DFT results

Crystal & Symmetry & Method & Result \\
\hline
orthorhombic LiCaSb & Pnma & r²SCAN & max(⟨m_e*⟩, ⟨m_h*⟩) 0.51 m0 \\
CuInGeSe4 & I-4 & r²SCAN & max(⟨m_e*⟩, ⟨m_h*⟩) 0.88 m0 \\
ZnGa2Se4 & Pmm2 & r²SCAN & max(⟨m_e*⟩, ⟨m_h*⟩) 0.77 m0 \\
monoclinic LuSc(BO3)2 & P2/c & r²SCAN & max(⟨m_e*⟩, ⟨m_h*⟩) 2.18 m0; heavier-to-lighter carrier mean effective mass ratio 1.17 \\
rhombohedral Na3Ag3P2 & R-3m & r2SCAN+rVV10 & max(⟨m_e*⟩, ⟨m_h*⟩) 0.54 m0; contrast between electron and hole directions 2.8 \\
AgSbS2 & C2 & r²SCAN & max(⟨m_e*⟩, ⟨m_h*⟩) 0.63 m0 \\
trigonal CaBe2P2 & P-3m1 & r²SCAN & max(⟨m_e*⟩, ⟨m_h*⟩) 0.45 m0 \\
SrHfS3 & Pnma & r2SCAN+rVV10 & max(⟨m_e*⟩, ⟨m_h*⟩) 0.59 m0 \\
rhombohedral RbI2Cl & R3m & r2SCAN+rVV10 & max(⟨m_e*⟩, ⟨m_h*⟩) 1.41 m0; heavier-to-lighter carrier mean effective mass ratio 1.40 \\
monoclinic lead sulfide (PbS) & C2/m & r²SCAN & max(⟨m_e*⟩, ⟨m_h*⟩) 0.41 m0 \\
trigonal calcium antimonide (Ca3Sb2) & P-3m1 & r²SCAN & max(⟨m_e*⟩, ⟨m_h*⟩) 0.72 m0 \\
orthorhombic tin tungstate & - & r2SCAN+rVV10 & max(⟨m_e*⟩, ⟨m_h*⟩) 2.40 m0 \\
Ca3SbN & P63/mmc & r²SCAN & max(⟨m_e*⟩, ⟨m_h*⟩) 0.54 m0 \\
orthorhombic CsSnI2Cl & Pmc21 & r2SCAN+rVV10 & max(⟨m_e*⟩, ⟨m_h*⟩) 0.17 m0 \\
tetragonal Li4Cu2SbAs & I-42d & r²SCAN & max(⟨m_e*⟩, ⟨m_h*⟩) 0.39 m0 \\
β-InSe & P63/mmc & r2SCAN+rVV10 & max(⟨m_e*⟩, ⟨m_h*⟩) 0.32 m0 \\
Ca2CdWO6 & P21/c & r²SCAN & max(⟨m_e*⟩, ⟨m_h*⟩) 4.88 m0; heavier-to-lighter carrier mean effective mass ratio 4.16 \\
monoclinic Ga4Te7Cl2 & P2/m & r2SCAN+rVV10 & max(⟨m_e*⟩, ⟨m_h*⟩) 0.66 m0 \\
rhombohedral LiAsTe2 & R-3m & r²SCAN & max(⟨m_e*⟩, ⟨m_h*⟩) 0.34 m0 \\
CuZnSn3P5 & P21 & r2SCAN+rVV10 & max(⟨m_e*⟩, ⟨m_h*⟩) 0.45 m0 \\
AgP8I & P-1 & r²SCAN & max(⟨m_e*⟩, ⟨m_h*⟩) 0.57 m0 \\
perovskite calcium hafnium sulfide & - & r2SCAN+rVV10 & max(⟨m_e*⟩, ⟨m_h*⟩) 0.79 m0 \\
tetragonal Hg2GeSe4 & I-4 & r²SCAN & max(⟨m_e*⟩, ⟨m_h*⟩) 0.73 m0 \\
cubic Sr3PbSe4 & Pm-3m & r2SCAN+rVV10 & max(⟨m_e*⟩, ⟨m_h*⟩) 0.20 m0 \\